Calculated properties

At the r²SCAN+SOC level, KYGeCl6 in P-31c shows a valence-band spin splitting of 0.00 meV, a valence-band spin-splitting coefficient α of 0.00 eV Å, a SOC-induced conduction-band spin splitting of 0.00 meV and a CB spin-splitting coefficient α of 0.00 eV Å.
At the DFT-r2SCAN level, Cu7Si in Fm-3m shows an interband part of Im ε(ω) at a photon energy of 3 eV of 9.2 and an interband part of Im ε(ω) at a photon energy of 5 eV of 6.0.
According to DFT-r2SCAN, Ca2AlSbO6 in P21/c has an Eg (r2SCAN, no SOC) of 4.13 eV.
According to DFT-r2SCAN, Sr2MgPd3Sb4 in P-4m2 has a DOS(EF) (with SOC) of 0.36 per eV per atom.
According to DFT-r2SCAN, SrZnZr2N4 in Cmcm has a V/N of 13.2 Å³/atom.
At the DFT-r2SCAN level, YZn5Ga2 in Immm shows a V/N of 16.9 Å³/atom.
According to r²SCAN+rVV10, Sr2Ca2Bi2O in I4/mmm has a computed direct gap Eg,dir with spin-orbit coupling included of 0.70 eV.
According to DFT-r2SCAN, PtAgBi in F-43m has a Pt-5d N(EF) per eV per Pt atom of 0.33, an Ag-4d N(EF) per eV per Ag atom of 0.076, a Bi-6s N(EF) per eV per Bi atom of 0.026 and a Bi-6p N(EF) per eV per Bi atom of 0.56.
According to DFT-r2SCAN, La3CuO6 in P2/m has a mean La Bader volume of 18.1 Å^3, a mean Cu Bader volume of 11.5 Å^3 and a mean O Bader volume of 13.8 Å^3.
At the r²SCAN+rVV10 level, La3P2S in Immm shows a reflectance (λ = 450 nm) of 27 %, a reflectance (λ = 550 nm) of 28 %, a reflectance (λ = 633 nm) of 26 % and a reflectance (λ = 650 nm) of 24 %.
At the DFT-HSE06 level, LaGaSb2 in C2221 shows a computed band-gap energy (incl. SOC) of 0.00 eV.
According to DFT-r2SCAN, Fe2CoPt4Cu in P4mm has a mean Bader charge on iron atoms of 0.79 e, a mean Bader charge on cobalt atoms of 0.61 e, a mean Bader charge on platinum atoms of -0.64 e and a mean Bader charge on copper atoms of 0.36 e.